First-principles data

At the r2SCAN with HSE06 band edges level, P on Si's site in SrSi7P10 (P1) (site 1a at 0.67 0.38 0.17, in the growth that favours it most) (remark: further charges may be stable) shows a formation energy with Fermi level at valence band top (charge +1) of -0.11 eV, a formation energy with Fermi level at valence band top (charge 0) of 1.09 eV and a formation energy with Fermi level at valence band top (charge -1) of 2.20 eV.

At the r2SCAN with HSE06 band edges level, the Ga vacancy (V_Ga) in tetragonal ordered CuIn0.5Ga0.5S2 (I-4) (in the growth environment that most promotes this defect) (remark: further charges may be stable) shows a formation energy with Fermi level at valence band top (charge +1) of 2.60 eV, a formation energy with Fermi level at valence band top (charge -2) of 3.24 eV and a formation energy with Fermi level at valence band top (charge -3) of 4.87 eV.